Calculated properties

Compound	Space group	Functional	Result
Ga2 Ni9 Ta1	P4/mmm	r²SCAN	electric field gradient V<sub>zz</sub> at Ta 3.32 ×10²¹ V/m²; electric field gradient asymmetry η at the tantalum nucleus 0.00; magnitude of C<sub>Q</sub>(Ta) 255 MHz; highest Ta NQR frequency 54.6 MHz; electric field gradient V<sub>zz</sub> at Ga 0.33 ×10²¹ V/m²; electric field gradient asymmetry η at the gallium nucleus 0.00
columbite CoNb<sub>2</sub>O<sub>6</sub>	-	r²SCAN+U	electric field gradient V<sub>zz</sub> at Co 9.26 ×10²¹ V/m²; electric field gradient asymmetry η at the cobalt nucleus 0.45; magnitude of C<sub>Q</sub>(Co) 94.1 MHz; highest Co NQR frequency 19.7 MHz; electric field gradient V<sub>zz</sub> at Nb 7.33 ×10²¹ V/m²; electric field gradient asymmetry η at the niobium nucleus 0.28
Ti2V2Ni	I4/mmm	r²SCAN	cell volume per atom 14.0 Å³/atom
MgRu2Al10	Cmcm	r²SCAN	real permittivity ε′ at 633 nm 11; imaginary part of the dielectric constant at a wavelength of 633 nm 28
Hf2VPt	P4/mmm	r²SCAN	ρλ figure of merit along the worst transport axis 15.6 ×10⁻¹⁶ Ω m²; spin polarization P of the electric current -7 %
Mn2 Na3 S6 U1	C2/m	r²SCAN	saturation magnetization 0.047 T
Ga2 In1 Sn1	Cmcm	r²SCAN	⟨q<sub>Bader</sub>⟩(In) 0.26 e; ⟨q<sub>Bader</sub>⟩(Ga) -0.11 e; ⟨q<sub>Bader</sub>⟩(Sn) -0.05 e
C<sub>22</sub>H<sub>12</sub>Br<sub>2</sub>N<sub>2</sub>O<sub>2</sub>	Pc	r²SCAN+rVV10	formation enthalpy 0.06 eV per atom